DFT results

r2SCAN+SOC predicts that a neutral W-on-Mo antisite (next to 12 Al) in WMo3Cu2Al10 (Cmmm) (32-atom cell, from the pure elements) has a formation energy of 0.65 eV.
DFT (PBEsol) predicts that a neutral Tl interstitial in NaTl2MnCl6 (I4/m) (30-atom cell, from the pure elements) has a formation energy of 0.15 eV.
HSE06 hybrid DFT predicts that a neutral Cd vacancy in SnCdK2 (Cmcm) (supercell size: 32 atoms, reference: pure elements) (remark: doubtful: it includes the strain energy of another functional's geometry) has a formation energy of 1.53 eV.
r2SCAN+D3(BJ)-ATM predicts that a neutral Sb vacancy in Pd4Mg3Sb (R-3m) (supercell size: 32 atoms, reference: pure elements) has a formation energy of 2.44 eV.
r2SCAN+D3(BJ)-ATM gives a neutral Ca vacancy in CaRhCu4 (F-43m) (24-atom cell, from the pure elements) a formation energy of 3.22 eV.
r2SCAN+D3(BJ)+SOC predicts that a neutral Se-on-S antisite (site 2 of 2) in Mo4S2Se5Te (Pm) (24-atom cell, from the pure elements) (remark: doubtful: it includes the strain energy of another functional's geometry) has a formation energy of 0.44 eV.
r2SCAN+rVV10 predicts that a neutral Zn antisite on the Te site (site 6 of 7) in Zn7CdSeTe7 (Pm) (supercell size: 32 atoms, reference: pure elements) has a formation energy of 3.20 eV.
r2SCAN meta-GGA predicts that a neutral Mo vacancy (next to 6 As, 3 Mo and 2 Nb) in Mo3NbAs6 (Cm) (supercell size: 30 atoms, reference: pure elements) has a formation energy of 2.53 eV.
HSE06 hybrid DFT predicts that a neutral Bi vacancy (site 3 of 3) in Bi4RhLa2 (P-4m2) (supercell size: 28 atoms, reference: pure elements) (remark: doubtful: it includes the strain energy of another functional's geometry) has a formation energy of 2.12 eV.
PET-OMat-S (machine-learned potential) predicts that a neutral C vacancy (site 4 of 4) in Mo3WC2 (P2) (supercell size: 24 atoms, reference: pure elements) has a formation energy of 1.01 eV.
SOGGA gives a neutral Se vacancy (site 4 of 7) in ScY4Se7 (Cm) (supercell size: 36 atoms, reference: pure elements) (remark: doubtful: it includes the strain energy of another functional's geometry) a formation energy of 4.12 eV.
DFT (PBEsol) predicts that a neutral Te self-interstitial in Hg3Cd3S5Te (P3m1) (supercell size: 36 atoms, reference: pure elements) has a formation energy of 1.55 eV.
PET-OMat-S+D3(BJ) (machine-learned potential) gives a neutral Si vacancy in Zn3MgSi2O8 (C2) (supercell size: 28 atoms, reference: pure elements) a formation energy of 14.61 eV.
PBEsol+D3 predicts that a neutral N vacancy (next to 1 Al and 3 Ga) in AlGa5N6 (C222) (supercell size: 24 atoms, reference: pure elements) (remark: doubtful: it includes the strain energy of another functional's geometry) has a formation energy of 4.57 eV.
r2SCAN+D4 gives a neutral Cd vacancy (site 4 of 6) in Cd3MgS3Te (Cm) (supercell size: 32 atoms, reference: pure elements) a formation energy of 2.61 eV.
PET-OMat-S (machine-learned potential) gives a neutral Au vacancy (5-fold site) in In3Au8La3 (P-1) (supercell size: 28 atoms, reference: pure elements) a formation energy of 0.76 eV.
TM predicts that a neutral Pt vacancy (site 3 of 4) in Pt4SSe6Te (Cm) (supercell size: 24 atoms, reference: pure elements) (remark: doubtful: it includes the strain energy of another functional's geometry) has a formation energy of 2.90 eV.
DFT (PBEsol) gives a neutral N self-interstitial in GaSc6YN8 (Pmm2) (supercell size: 32 atoms, reference: pure elements) a formation energy of 1.70 eV.
HSE06 hybrid DFT gives a neutral Ge-on-Sn antisite (site 1 of 4) in Sn2Ge3 (Cm) (30-atom cell, Sn-rich) (remark: doubtful: it includes the strain energy of another functional's geometry) a formation energy of -0.02 eV.
DFT (PBEsol) gives a neutral F vacancy in OsRb2F6 (Fm-3m) (supercell size: 36 atoms, reference: pure elements) a formation energy of 4.66 eV.
r2SCAN+D3(BJ) gives a neutral Hf antisite on the Te site in ZrHf3Se6Te2 (P2/m) (supercell size: 24 atoms, reference: pure elements) a formation energy of 3.53 eV.
AM05 predicts that a neutral S vacancy (next to 1 Ac, 3 Na and 2 Y) in YAcNa2S4 (P2/m) (supercell size: 32 atoms, reference: pure elements) (remark: doubtful: it includes the strain energy of another functional's geometry) has a formation energy of 4.48 eV.
mBEEF predicts that a neutral Se antisite on the Te site (next to 3 Ge) in Sn2Ge3Se2Te3 (R3m) (supercell size: 40 atoms, reference: pure elements) (remark: doubtful: it includes the strain energy of another functional's geometry) has a formation energy of -0.08 eV.
HSE06 hybrid DFT predicts that a neutral N vacancy (site 2 of 5) in Al3B2N5 (R3m) (supercell size: 40 atoms, reference: pure elements) (remark: doubtful: it includes the strain energy of another functional's geometry) has a formation energy of 4.59 eV.
PET-OMat-S (machine-learned potential) gives a neutral In self-interstitial in In3Sr9O2 (P-3m1) (supercell size: 28 atoms, reference: pure elements) a formation energy of 2.06 eV.
r2SCAN meta-GGA predicts that a neutral N vacancy (site 3 of 3) in MoW7N8 (P2) (supercell size: 32 atoms, reference: pure elements) has a formation energy of -0.09 eV.
PET-OMat-S (machine-learned potential) predicts that a neutral Nb-on-Cu antisite in NbRh2Cu (P4/mmm) (32-atom cell, from the pure elements) has a formation energy of 0.35 eV.
r2SCAN+D3(BJ) gives a neutral Ge self-interstitial in Sn2Si5C6Ge (P1) (supercell size: 28 atoms, reference: pure elements) (remark: doubtful: it includes the strain energy of another functional's geometry) a formation energy of 5.68 eV.
DFT (PBEsol) predicts that a neutral O self-interstitial in BiLaO3 (P21/c) (supercell size: 40 atoms, reference: pure elements) has a formation energy of 0.00 eV.
HSE06 hybrid DFT gives a neutral C interstitial defect in InPtTi6 (Pm-3) (supercell size: 32 atoms, reference: pure elements) (remark: doubtful: it includes the strain energy of another functional's geometry) a formation energy of 0.69 eV.
DFT-LDA gives a neutral Zn-on-Ag antisite (11-fold site) in Ag6ZnSn2 (Immm) (27-atom cell, from the pure elements) (remark: doubtful: it includes the strain energy of another functional's geometry) a formation energy of 0.07 eV.
HSE06 hybrid DFT gives a neutral In antisite on the Au site (next to 5 Au, 4 In and 1 Sn) in SnIn2Au6 (C2/m) (supercell size: 27 atoms, reference: pure elements) (remark: doubtful: it includes the strain energy of another functional's geometry) a formation energy of 0.20 eV.